transition-state theory on optB88-vdW//r2SCAN+rVV10 predicts that the reaction [C2H5O]* + HfCp(NMe2)3 → NMe2* + [C2H5O]Hf(C5H5)(NMe2)2 (HfCp(NMe2)3 = (cyclopentadienyl)tris(dimethylamido)hafnium) at a full inhibitor layer of ethanol (bound by EtOH + OH* → C2H5O* + H2O; 5.9 per nm²), less one molecule per cell, on amorphous HfO2 with 6.7 OH/nm² (1.19 nm² slab cell, gas phase at 10 Pa) (remark: not checked against measurements; a higher saddle may lie on the way; from a constrained structure, not a true saddle; in the adsorbed product the ligand only bridges to the surface; one patch of a glass that a learned potential made; other bonds change too; the constraint may raise the top; the separated products may be too high; with estimated vibrations) has a log10 of the net rate per site in s⁻¹ at 150 °C, ignoring competing reactions of -31.0, a log10 of the net rate per site in s⁻¹ at 250 °C, ignoring competing reactions of -26.4 and a log10 of the net rate per site in s⁻¹ at 350 °C, ignoring competing reactions of -23.3.
LAK gives a Ru vacancy in a stack of amorphous HfO2 between Ru(0001) electrodes (4.2 Å inside the electrode from interface 1, at a site bonded to 12 Ru, 10.5×10¹³ per cm²) (remark: one site in one model; far spins add noise; not checked against measurements) a formation energy at the electrode's Fermi level (against hcp Ru) of 2.18 eV.
harmonic transition-state theory on RPBE//rev-vdW-DF2 gives the reaction H2O* + I* → HI* + OH* on Si-terminated tetragonal WSi2(112) a log10 of the backward rate constant in site⁻¹ s⁻¹ at 300 °C and unit coverages of 12.0.
r2SCAN+rVV10 gives Si(OEt)4 adsorbed on bare Si0.5Ge0.5(100), with buckled dimers (p(2×2)) (molecular adsorption, coverage 0.82 nm⁻²) (remark: one random arrangement of the alloy) an E_def,surf of 0.26 eV, an E_def(adsorbate) of 0.43 eV, an interaction energy of adsorbate and substrate frozen in their adsorbed geometries of -2.27 eV and a ΔEc,nl on adsorption (nonlocal dispersion term) of -0.71 eV.
scalar-relativistic CCSD(T) gives an isolated system of one neutral germanium atom and one neutral platinum atom (lowest-energy electronic solution found, classical scattering integral over the repulsive part of the pair potential, energy as ECM) (remark: not checked against measurements) an elastic momentum-transfer cross section Qm at 100 eV of 4.65 Å² and an elastic momentum-transfer cross section Qm at 300 eV of 3.08 Å².
r²SCAN predicts that an In atom (bonded to 5 O; 3.61 Å from the defect) at interstitial H (charge +1; as a hydroxyl; nearest metals Ga at 2.5 Å, Zn at 2.6 Å, In at 2.7 Å, In at 2.9 Å and In at 3.1 Å) in a-InGaZnO (In:Ga:Zn = 3:1:1) (remark: such values missed their lab check, which had only other elements; a learned potential made the glass) has a quadrupole coupling constant C_Q of ¹¹⁵In of 186 MHz and an EFG asymmetry parameter η of 0.84.
rev-vdW-DF2 on r2SCAN+rVV10 geometries predicts that the reaction Mg-O + HF → Mg-F + H-O of one molecule with one Mg-O bond in MgSiO3 glass (for one 2.03 Å bond chosen for a low-energy transition state, attacked Mg bonded to 5 O, leaving O bonded to 1 Si and 2 Mg at 132° and 134° to that bond) (remark: the same calculation in r2SCAN+rVV10 missed its lab check on reaction energies; a learned potential made the glass; other bonds change too; the search is unsure in glasses with a metal; the molecule falls apart with no barrier; the attacked bond doesn't fully break) has a product-state energy with the free molecule plus empty glass as the zero of energy (negative = more stable) of -1.09 eV.
PBE0-D3(BJ)//ωB97X-D3(BJ) gives the MoBr(CO)⁺ + CO + 2e⁻ channel in electron ionization of gas-phase MoBr(CO)2 (remark: not checked against measurements; a ground state's spin is unsure) a thermochemical threshold at 0 K of 9.45 eV.
r²SCAN gives Pt3Bi2S2 (I213) (r2SCAN-relaxed structure) a ballistic conductance per unit area across the (001) plane of 0.208 ×10¹⁵ S/m², a ballistic conductance per unit area across the (110) plane of 0.207 ×10¹⁵ S/m² and a ballistic conductance per unit area across the (111) plane of 0.210 ×10¹⁵ S/m².
optB88-vdW//rev-vdW-DF2 predicts that the H-transfer step from adsorbed CH3CH(CH2)OH to the Ir(111) surface, CH3CH(CH2)OH* → CH2CH(CH2)OH* + H* (remark: not checked against measurements) has a reaction energy for separately adsorbed reactants and products of -0.26 eV.
HSE06 (relaxed in HSE06) predicts that nitrogen substituting for oxygen in amorphous indium gallium zinc oxide (In:Ga:Zn = 2:1:3) (in place of an O atom that had two Zn neighbors at 1.85 and 2.10 Å and one In neighbor at 2.15 Å) (remark: a learned potential made the glass; not checked against measurements, and a related check on crystals missed; one site in one model) has an Ec − ε(+/0) of 0.28 eV, an Ec − ε(0/−) of 0.77 eV, an ε(+/−) − Ev of 1.55 eV, an ε(+/0) − Ev of 1.80 eV and an ε(0/−) − Ev of 1.30 eV.
binary-encounter-Bethe (BEB) theory on Hartree-Fock orbitals with an ωB97M-V threshold gives gaseous Ru(EtCp)(CO)2 (name: dicarbonyl(ethylcyclopentadienyl)ruthenium) (remark: not checked against measurements; Hartree-Fock's electronic state may differ from DFT's) a maximum total electron-impact ionization cross section of 25.2 Å² and an electron energy at which the ionization cross section peaks of 81 eV.
harmonic transition-state theory on RPBE//rev-vdW-DF2 gives CH3Cl* dissociation to CH3* and Cl* on NiSi(010) with mixed Ni/Si termination (indexed with b < a < c) a log10 of the backward rate constant in site⁻¹ s⁻¹ at 300 °C and unit coverages of -7.6 and a common logarithm of the reaction probability per molecule striking the surface from the gas at 300 °C of -8.3.
LDA predicts that a bilayer of α-In2Se3 (fourfold side down) on α-In2Se3 (fourfold side up) midway between AcBbA BcCaB and AcBbA CaAbC stacking (under 4 GPa of vertical compressive stress, atomic planes lettered upward, capitals mark anions) (remark: not checked against measurements; a layer's own planes slip at some shifts, so it may keep its form only by symmetry) has an energy (enthalpy) relative to AcBbA BcCaB stacking of 69.28 meV per unit cell and a van der Waals gap (distance between facing atomic planes) of 2.621 Å.
r2SCAN-D4//ωB97X-D3(BJ) predicts that gaseous AuCl(PMe3) (name: chloro(trimethylphosphine)gold) (remark: not checked against measurements) has a vertical ionisation energy (VIE) of 8.84 eV and an AIE of 8.59 eV.
DD-PBE0 on HSE06 geometries predicts that Mg(Ti) in rutile titania (P42/mnm) (charge -1, spin 1/2, about Cs symmetry, nucleus: O with 1 Mg at 2.08 Å and 2 Ti at 2.08 to 2.10 Å, with the most spin) (remark: this charge is never the stable one) has a ¹⁷O Fermi contact term of -39.1 MHz, a uniaxial hyperfine constant b of the oxygen-17 nucleus (A∥ = a + 2b) of -123 MHz, a CQ(¹⁷O) of -13.8 MHz and a net spin within the atom's Voronoi cell of 0.832 electrons.